Simulation summary

tetragonal BaTiO3, Ag incorporated on the Ba sublattice | DD-RSH-CAM (remark: the perfect host is probably unstable at 0 K) | distance from the Ag atom to its nearest neighbour, O (charge +1) 1.97 Å | displacement of the Ag atom from the lattice site (charge +1) 1.42 Å | distance from the Ag atom to its nearest neighbour, O (charge -1) 2.62 Å | displacement of the Ag atom from the lattice site (charge -1) 0.26 Å